{"compound": "SrZnNi(PO4)2", "space_group": "P-1, #2", "system": "calculated at 300 K", "method": "r2SCAN+U", "frequency below which heat is carried (50%) [cm-1]": 52, "frequency below which heat is carried (90%) [cm-1]": 137}
{"compound": "Ga2SeS2", "space_group": "Imm2, #44", "system": "calculated at 600 K", "method": "r²SCAN", "frequency below which heat is carried (50%) [cm-1]": 52, "frequency below which heat is carried (90%) [cm-1]": 108}
{"compound": "BaLaMnNbO6", "space_group": "P1", "system": "at 300 K", "method": "r2SCAN+U", "frequency below which heat is carried (50%) [cm-1]": 49, "frequency below which heat is carried (90%) [cm-1]": 176}
{"compound": "BaSrPdF6", "space_group": "Aea2, #41", "system": "calculated at 300 K", "method": "r²SCAN", "frequency below which heat is carried (50%) [cm-1]": 37, "frequency below which heat is carried (90%) [cm-1]": 179}
{"compound": "GdP5", "space_group": "P21/m", "system": "at 600 K", "method": "r²SCAN", "frequency below which heat is carried (50%) [cm-1]": 51, "frequency below which heat is carried (90%) [cm-1]": 133}
{"compound": "M-ErTaO4", "system": "calculated at 300 K", "method": "r²SCAN", "frequency below which heat is carried (50%) [cm-1]": 66, "frequency below which heat is carried (90%) [cm-1]": 289}
{"compound": "Ba2V2O7", "space_group": "P-1, #2", "system": "calculated at 300 K", "method": "r²SCAN", "frequency below which heat is carried (50%) [cm-1]": 38, "frequency below which heat is carried (90%) [cm-1]": 93}
{"compound": "Sr6BiAl(BO3)6", "space_group": "R-3, #148", "system": "calculated at 300 K", "method": "r²SCAN", "frequency below which heat is carried (50%) [cm-1]": 50, "frequency below which heat is carried (90%) [cm-1]": 157}
{"compound": "MgMnIn4Se8", "space_group": "R3m, #160", "system": "calculated at 600 K", "method": "r2SCAN+rVV10", "frequency below which heat is carried (50%) [cm-1]": 24, "frequency below which heat is carried (90%) [cm-1]": 71}
{"compound": "β-Si3N4", "space_group": "P63/m", "system": "at 300 K", "method": "r²SCAN", "frequency below which heat is carried (50%) [cm-1]": 172, "frequency below which heat is carried (90%) [cm-1]": 380}
{"compound": "NaGeO(AsO4)", "space_group": "C2/c, #15", "system": "calculated at 600 K", "method": "r²SCAN", "frequency below which heat is carried (50%) [cm-1]": 75, "frequency below which heat is carried (90%) [cm-1]": 297}
{"compound": "BaZn3(BO3)2F2", "space_group": "P-3, #147", "system": "calculated at 600 K", "method": "r²SCAN", "frequency below which heat is carried (50%) [cm-1]": 56, "frequency below which heat is carried (90%) [cm-1]": 259}
{"compound": "Ho2O2Se", "space_group": "P-3m1, #164", "system": "calculated at 300 K", "method": "r²SCAN", "frequency below which heat is carried (50%) [cm-1]": 84, "frequency below which heat is carried (90%) [cm-1]": 139}
{"compound": "AgAl5S8", "space_group": "F-43m, #216", "system": "calculated at 600 K", "method": "r²SCAN", "frequency below which heat is carried (50%) [cm-1]": 57, "frequency below which heat is carried (90%) [cm-1]": 229}
{"compound": "Ba3In2P4", "space_group": "C2/c", "system": "at 600 K", "method": "r2SCAN+rVV10", "frequency below which heat is carried (50%) [cm-1]": 30, "frequency below which heat is carried (90%) [cm-1]": 90}
{"compound": "BaGeTeO6", "space_group": "P312, #149", "system": "calculated at 300 K", "method": "r²SCAN", "frequency below which heat is carried (50%) [cm-1]": 72, "frequency below which heat is carried (90%) [cm-1]": 272}
{"compound": "Cs2Cd(SeO3)2", "space_group": "R-3m, #166", "system": "calculated at 300 K", "method": "r²SCAN", "frequency below which heat is carried (50%) [cm-1]": 36, "frequency below which heat is carried (90%) [cm-1]": 179}
{"compound": "AgBi5Se8", "space_group": "F-43m, #216", "system": "calculated at 300 K", "method": "r2SCAN+rVV10", "frequency below which heat is carried (50%) [cm-1]": 18, "frequency below which heat is carried (90%) [cm-1]": 72}
{"compound": "CaMg2Al2N4", "space_group": "Cm, #8", "system": "calculated at 600 K", "method": "r²SCAN", "frequency below which heat is carried (50%) [cm-1]": 115, "frequency below which heat is carried (90%) [cm-1]": 389}
{"compound": "α-Mg2V2O7", "system": "calculated at 300 K", "method": "r²SCAN", "frequency below which heat is carried (50%) [cm-1]": 74, "frequency below which heat is carried (90%) [cm-1]": 152}
{"compound": "BaLa2O4", "space_group": "Fd-3m, #227", "system": "calculated at 300 K", "method": "r²SCAN", "frequency below which heat is carried (50%) [cm-1]": 38, "frequency below which heat is carried (90%) [cm-1]": 109}
{"compound": "LaRh2O6", "space_group": "P-31m", "system": "at 300 K", "method": "r²SCAN", "frequency below which heat is carried (50%) [cm-1]": 76, "frequency below which heat is carried (90%) [cm-1]": 278}
{"compound": "ordered AgIn0.5Al0.5Te2", "space_group": "I-4, #82", "system": "calculated at 300 K", "method": "r2SCAN+rVV10", "frequency below which heat is carried (50%) [cm-1]": 17, "frequency below which heat is carried (90%) [cm-1]": 57}
{"compound": "Pr3Si2S8I", "space_group": "C2/c, #15", "system": "calculated at 600 K", "method": "r²SCAN", "frequency below which heat is carried (50%) [cm-1]": 33, "frequency below which heat is carried (90%) [cm-1]": 128}